DFT results

At the r²SCAN+rVV10 level, a neutral Ge atom on Ga's site in H-covered 2×2 GaP(001) surface (one hydrogen atom per dimer, 1.18 nm² surface cell) shows a mean distance from Ge in the second atomic layer to its bonded host neighbours of 2.46 angstrom, a mean host–Ge bond length, layer 4 of 2.47 angstrom, a mean Ge-host bond distance (Ge in the 6th atomic layer) of 2.41 angstrom, a mean length of the Ge atom's bonds to the host (in the eighth atomic layer) of 2.42 Å and a mean length of the Ge atom's bonds to the host (in the tenth atomic layer) of 2.41 Å.
At the r²SCAN molecular dynamics level, the recoil ejection of HfBr2 from the surface of reconstructed m-HfO₂(001) (initially bare) with 2.8 per nm² of O→2 Br substitutions (11.77 eV recoil along the outward surface normal applied to HfBr₂ as a unit, bridging ligands included, 3 Hf-O and 2 Br-Hf surface bonds, Hf 2.47 Å beneath the topmost atom, 1.06 nm² supercell, T = 0 K, single MD trajectory, fragment taken as the kicked atoms with any ligands carried along, less any that detached) (remark: may be off, as the trajectory didn't conserve energy well) shows a height gained by the departing fragment at t = 20.04 fs of 0.51 angstrom, a height gained by the departing fragment at t = 44.04 fs of 1.04 angstrom, a height gained by the departing fragment at t = 71.04 fs of 1.53 angstrom, a height gained by the departing fragment at t = 104.04 fs of 2.02 angstrom, a height gained by the departing fragment at t = 146.04 fs of 2.52 angstrom and a height gained by the departing fragment at t = 203.04 fs of 3.01 angstrom.
According to HSE06 ΔSCF on r²SCAN geometries, As replacing N next to Li replacing Ga (As_N–Li_Ga) in α-gallium nitride (charge -2, atom: As with 1 Li at 2.26 Å and 3 Ga at 2.26 Å, part of the defect) (remark: such values missed their lab check) has a ΔEB(As 3d) relative to As_Ga (q = +2) of -6.57 eV.
According to HSE06, near-interfacial V_O defect with one S atom added, a-HfO₂ on a-In₂O₃ (distance from interface 1 into the amorphous HfO₂: 1.0 Å) (remark: one site in one model; its depth differs with its charge) has an integrated spin density in charge state +6 of 0.00 μ_B, a shortest bond distance from the S atom, to a neighbouring O, charge state +6 of 1.479 angstrom and an IAO charge of the S atom, charge state +6 of 1.80 e.
At the rev-vdW-DF2 level, the reaction Al(C2H5)* → Al* + C2H5* on Al-terminated Al3Ti(110) precovered with 10.7 C per nm² (cell cross-section 1.4 nm^2) (remark: this method missed its lab check on clean surfaces' barriers; the layer has a lower arrangement that the search missed; the surface itself rearranges; may include a further rebuilding of the surface) shows a change in transition-state energy from the clean surface, with both energies relative to the gas of -1.33 eV.
At the r²SCAN+rVV10 level, the reaction O-H* + HfCp(NMe2)3 → O-Hf(C5H5)(NMe2)2* + HNMe2 (first ligand exchange) on a-InGaZnO₄ surface with an areal OH density of 6.9 × 10¹⁴ cm⁻² (slab area 1.16 nm² per cell) (remark: not checked against measurements; one patch of a glass that a learned potential made) shows a ΔE_ads of the pre-reaction complex (negative when bound) of -2.61 eV, a reaction energy with reactants and products at infinite separation of -1.63 eV, a ΔE from infinitely separated reactants to infinitely separated products for the best of the sites tested of -2.56 eV, a ΔE (separated reactants → adsorbed products, before desorption) of -2.32 eV and a ΔE_des (gaseous product) of 0.69 eV.
According to r2SCAN, Bi replacing Si (Bi_Si) in molybdenum disilicide (I4/mmm) (remark: not checked against measurements; may not be converged with the cell's size) has a solution energy of Bi relative to bulk Bi and bulk Si of 4.10 eV.
At the LAK on r²SCAN geometries level, an O atom (bonded to 1 In and 2 Ga; 3.61 Å from the defect) at interstitial H (charge +1; as a hydroxyl; nearest metals Ga at 2.3 Å, Zn at 2.4 Å, Zn at 2.5 Å, Zn at 2.7 Å and Ga at 2.9 Å) in amorphous multicomponent oxide with In, Ga and Zn cations in a mole ratio of 1:3:2 (remark: such values missed their lab check; a learned potential made the glass; includes a lasting rearrangement of the glass) shows a NQCC C_Q for ¹⁷O of 4.61 MHz.
At the RPBE level, Cu(Mg) Σ11 (332)/[11̄0] symmetric tilt grain boundary, fcc Cu host with Mg at the boundary (one solute per 1.20 nm² of boundary area) (remark: the same calculation in r2SCAN missed its lab check) shows a lowest segregation energy, referenced to a substitutional site in bulk Cu (negative values favour segregation) of -0.41 eV.
At the r²SCAN+rVV10 level, SrZrO₃ perovskite with 2 Ta on Zr sites and 1 strontium vacancy per 8 f.u. (stress-free P1 cell, most stable ordering found, pseudocubic frame with a ≤ b ≤ c) (remark: not checked against measurements; the cell is polar, so this may be a frozen ferroelectric's response; includes local shifts around the defects) shows a P_ion (formal charges) of 3.7 μC/cm2.
At the r²SCAN+rVV10//rev-vdW-DF2 level, CHCCCHCO(ads) → CHCCCH(ads) + CO(ads) on Ir(100) (remark: the same calculation in rev-vdW-DF2 missed its lab check) shows a transition-state energy relative to the adsorbed reactant of 0.33 eV.
According to optB88-vdW//rev-vdW-DF2, the reaction OOH* → OH* + O* on Pt(111) (remark: the same calculation in rev-vdW-DF2 missed its lab check; no saddle was found on the path) has a proposed-path barrier height above the adsorbed initial state of 0.00 eV.